DFT results

quartz (SiO₂) in P3₂21, (As_{Si}–C_{Si}) defect complex, charge 0, spin 1/2, about C1 symmetry, nucleus: C with 4 O at 1.38 to 1.40 Å, part of the defect, 2.95 Å from the atom with the most spin by HSE06 hybrid DFT (remark: this charge is never the stable one) -> ¹³C isotropic hyperfine parameter a_iso -11.1 MHz, dipolar part of the ¹³C hyperfine interaction, (A∥ − A_iso)/2 1.94 MHz, site spin magnetisation (Voronoi-cell integration) -0.001 electrons, spin-up minus spin-down s occupation in the atom's PAW sphere -0.002 electrons, p contribution to the site's PAW-sphere spin magnetisation -0.003 electrons
CuSe₂ in Pnnm, crystal structure from r2SCAN, cell edges c, a, b in order of increasing length by PBEsol + Boltzmann transport with a constant mean free path (remark: not checked against measurements) -> Δρ⊥/ρ0 (orbital, averaged over three axes, Bλ = 100 T·nm) 0.36 %, Δρ⊥/ρ0 (orbital, averaged over three axes, Bλ = 1000 T·nm) 13 %, orbital magnetoresistance with field parallel to current (average of three axes, B times mean free path = 100 T nm) 0.23 %, orbital magnetoresistance with field parallel to current (average of three axes, B times mean free path = 1000 T nm) 7.6 %
clean NiAl(110), F atom (in F5W; bonded to W, and to Al of the surface; F-W 2.12 Å, F-surface Al 1.83 Å) of reacted WF6 (split into F5W (on Al and Ni) and F (on Al)), at a coverage of 1.08/nm² by PBEsol ΔSCF on r2SCAN+rVV10 geometries (remark: its lab check passed, but had no case like this; other products may be lower) -> BE(F 1s) relative to the Fermi edge with single-line experimental calibration 685.08 eV
substitutional N on an O site with added H near the amorphous Al₂O₃/amorphous InGaZnO₄ interface, d_int = 2.5 Å (in a-InGaZnO₄, from interface #1) by HISS (remark: one site in one model; includes a wider rearrangement of the stack; its depth differs with its charge; the passivant doesn't stay bonded at the defect; not checked against measurements) -> Eb(H) at constant q = +3 (vs. free H atom, Eb > 0 means bound) 3.33 eV, binding energy Eb referenced to an isolated H atom, positive for a bound state, for the Fermi level at the valence band maximum of amorphous InGaZnO₄ 6.16 eV, detachment energy of hydrogen as a free atom when the Fermi level lies at midgap of amorphous InGaZnO₄ 4.38 eV
silyl-transfer reaction Rh(CH₂CHCH₂)₃ + SiH₄ → Rh(CH₂CHCH₂)₂(SiH₃) + CH₃CHCH₂ in the gas phase by PBE0-D3(BJ)//ωB97X-D3(BJ) (remark: not checked against measurements; part of the path wasn't followed, so the barrier may be higher) -> 298 K activation enthalpy for the singlet channel measured from the separated-reactant asymptote 46.3 kJ/mol
MFM capacitor at V = 0 (film: Pca21 Hf₀.₅Zr₀.₅O₂ (001), both electrodes: TaN (111) with Ta termination), 8 cation planes thick, ordered alloy, rock-salt TaN strained to fit the film, abrupt single-domain model, polarization counted from cubic fluorite, polarized from bottom to top, with one O moved from the film's outermost layer into the electrode at the top interface, one per 79 Å², neutral cell, planes counted from the interface that the polarization points away from by r2SCAN+rVV10 (remark: not checked against measurements; an electrode reconstructed; the vacancy moved or changed its form; the defect is spread over several sites) -> out-of-plane polar shift between the cation and anion sublattices at cation layer 2 0.30 angstrom, out-of-plane polar shift between the cation and anion sublattices at cation layer 3 0.31 angstrom, out-of-plane polar shift between the cation and anion sublattices at cation layer 4 0.31 angstrom, out-of-plane polar shift between the cation and anion sublattices at cation layer 5 0.32 angstrom, out-of-plane polar shift between the cation and anion sublattices at cation layer 6 0.32 angstrom, out-of-plane polar shift between the cation and anion sublattices at cation layer 7 0.32 angstrom
gaseous GeH2MeCl, name: chloro(methyl)germane by ωB97X-D3(BJ) -> Ge–H distance (center to ligand) 1.532 angstrom, Ge-C internuclear distance 1.938 angstrom, Ge-Cl internuclear distance 2.161 angstrom, angle subtended at Ge by C and Cl 107 deg, angle subtended at Ge by C and H 113 deg, angle subtended at Ge by Cl and H 106 deg
amorphous In-Ga-Zn-O (In:Ga:Zn = 1:1:4), O atom (bonded to 1 In and 3 Zn at 1.96 to 2.11 Å) (the higher in coupling of 2 such), quenched structure 4, no defects by r2SCAN meta-GGA (remark: such values missed their lab check; a learned potential made the glass) -> C_Q (e²qQ/h) of ¹⁷O 2.02 MHz, electric field gradient asymmetry parameter 0.40
fcc Rh Σ5 (001) twist grain boundary containing N, solute concentration at the boundary of 1 atom/0.72 nm² by r2SCAN meta-GGA (remark: this method missed its lab check) -> E_seg at the most stable segregation site, relative to an interstitial site in bulk Rh (negative if bound) -0.83 eV
gas-phase ligand exchange BCl3 + Al(N(CH3)2)3 → BCl2N(CH3)2 + Al(N(CH3)2)2Cl by transition-state theory with Eckart tunneling on r2SCAN-D4//ωB97X-D3(BJ) (remark: not checked against measurements; in ωB97M-V at 300 °C it's limited by collisions, so only an upper bound; overstated, as the saddle lies below the reactants; the pair may be trapped as a complex) -> log10 rate constant (cm3 molecule-1 s-1, 100 °C, high-P limit) -9.6, log10 rate constant (cm3 molecule-1 s-1, 200 °C, high-P limit) -9.5, log10 rate constant (cm3 molecule-1 s-1, 300 °C, high-P limit) -9.5, log10 rate constant (cm3 molecule-1 s-1, 400 °C, high-P limit) -9.4
polar orthorhombic (Pca21) ZrO2 with Mo on 12.5% of the cation sites and compensating vacancies on 6.25% of the cation sites, stress-free, one quasi-random Zr26Mo4O64 cell, uniform polarization reversal with oxygen crossing the cation planes, through Pbcm by r2SCAN+rVV10 (remark: not checked against measurements) -> transition-state energy for polarization switching, relative to the initial polar state 137.2 meV per formula unit, energy of the switched state referenced to the as-built state, dopants staying on the same sites -5.7 meV per formula unit, c-axis spontaneous polarization, half the polarization change on switching 82.7 μC cm⁻²
gas-phase ion-pair dissociation e⁻ + SbFBr₂ → SbBr₂⁺ + F⁻ + e⁻ by r2SCAN-D4//ωB97X-D3(BJ) (remark: not checked against measurements) -> 0 K thermochemical limit for the reaction 9.36 eV
W at the bcc Mo Σ17 (530)[001] symmetric tilt grain boundary, substituted for Mo where the boundary is most open, one solute atom per 0.87 nm² of grain boundary by r2SCAN meta-GGA (remark: this method missed its lab check) -> dopant or impurity segregation energy, bulk Mo substitutional site as zero (negative if trapped) 0.12 eV
P42/nmc HfO₂ with 12.5 cation% Si layered plane by plane into adjacent cation planes normal to the polar phase's b-axis, fully relaxed Hf₂₈Si₄O₆₄ supercell by r2SCAN+rVV10 -> average effective coordination number of Si 4.0, d_mean(Si), bond length 1.666 angstrom, average effective coordination number of Hf 6.8, d_mean(Hf), bond length 2.142 angstrom, average effective coordination number of O 2.8, d_mean(O), bond length 2.015 angstrom
AlN, diffusion of the Ge_{Al}-V_{Al} complex, path: the lowest for long-range travel within one plane, charge -2 by HSE06 hybrid DFT (remark: a rival form or path lies close; not checked against measurements) -> minimum eigenvalue of ΔPij = Pij(saddle) − ⟨Pij(ground state)⟩, averaged over orientations, P being the elastic dipole tensor (positive for expansion) -12.9 eV, middle principal value of the elastic dipole difference between the transition state and the orientational average of the ground state, positive for expansion 0.2 eV, largest principal value of the saddle-point elastic dipole tensor relative to the orientationally averaged ground-state dipole tensor (positive for lattice expansion) 5.8 eV
amorphous In-Ga-Zn-O (In:Ga:Zn = 3:1:2), In atom (bonded to 5 O at 2.07 to 2.16 Å), quenched structure 3, no defects by r2SCAN with semicore states (remark: such values missed their lab check, which had only other elements; a learned potential made the glass) -> ¹¹⁵In quadrupolar coupling constant C_Q 187 MHz